Computed values

Calculations on a 6-layer stack of MoS2 in AbA BcB CaC BcB AbA BcB stacking (sites lettered from the bottom, anions in capitals) with r2SCAN+rVV10 (remark: not checked against measurements) yield a binding energy per interface between layers of 22.18 meV/Å².